Formula  Symmetry  Theory  Result
La3Pd2In3  P-62m  r²SCAN  absorption cross section per unit volume of a small sphere in water from 400 to 700 nm 21 μm²/μm³; absorption cross section per unit volume of a small sphere in water from 700 to 1350 nm 5.3 μm²/μm³
RbCuHgF₆ (rubidium copper mercury fluoride)  #74  r²SCAN  magnetization M 0.00 Bohr magnetons per atom